The reaction O-H* + Al(NMe2)3 → O-Al(NMe2)2* + HNMe2 (first ligand exchange) on (101) surface of α-cristobalite SiO2 with 4.9 Q³ silanols per nm² (slab area 1.63 nm² per cell) was studied in HSE06-D3(BJ)//r2SCAN+rVV10 with a ωB97M-V cluster correction (remark: not checked against measurements), where its reactant E_ad (negative for exothermic adsorption) equals -1.63 eV, its final-state energy with the by-product desorbed, referenced to the isolated reactants equals -1.43 eV, its reaction energy from isolated reactants to adsorbed products (before desorption) equals -3.25 eV and its desorption energy of the gas-phase product equals 1.81 eV.